compound; case; method; remark; initial-state In 1s core-level binding energy shift relative to the In average in the defect-free film [eV]; initial-state contribution to the In 1s binding energy shift, referenced to the same atom with no defect present [eV]
non-crystalline InGaZnO4; "In atom (bonded to 5 O; 3.99 Å from the defect) at interstitial H (charge +1; as a hydroxyl; nearest metals Zn at 2.2 Å, Zn at 2.4 Å, Zn at 2.7 Å, In at 2.7 Å and In at 2.9 Å)"; DFT-r2SCAN; "not checked against measurements; a learned potential made the glass; without the cell's charged background, about 0.2 eV higher per unit of positive charge; with the core hole its sign may differ"; -0.20; 0.09